DFT results

According to r2SCAN+rVV10, the (11-26) facet of rhombohedral GaSn2Bi [R3m, No. 160] has a surface energy σ of 0.64 J/m^2.